the gas-phase reaction HfI4 + Si(OH)3(Si(OH)3) → Hf(Si(OH)3)I3 + SiI(OH)3 (second reactant: a molecular model of an oxygen vacancy, which is an Si-Si bond; surface modeled: silica) was studied in transition-state theory with Eckart tunneling on r2SCAN-D4//ωB97X-D3(BJ) (remark: not checked against measurements; the pair has a much lower bound form, so the molecule may stay on the site instead; another of the model's groups binds in the highest saddle, which may lie too low), where its decadic logarithm of the reaction rate constant in cm³ per molecule per second at 100 °C in the high-pressure limit equals -27.0, its decadic logarithm of the reaction rate constant in cm³ per molecule per second at 200 °C in the high-pressure limit equals -24.8, its decadic logarithm of the reaction rate constant in cm³ per molecule per second at 300 °C in the high-pressure limit equals -23.3 and its decadic logarithm of the reaction rate constant in cm³ per molecule per second at 400 °C in the high-pressure limit equals -22.2. Within r²SCAN, the recoil ejection of Cl from the surface of Cl:Si₀.₅Ge₀.₅(100)-2×1 with one terminal Cl on each of the two atoms of every dimer (kick along the outward normal to the Cl atom, which has 1 Cl-Si bond to the surface and lies 0.11 Å below the highest atom, 1.22 nm² cell at 0 K) (remark: not checked against measurements) is found to have a ΔE for removal of neutral Cl to infinity (all atoms frozen) of 4.08 eV.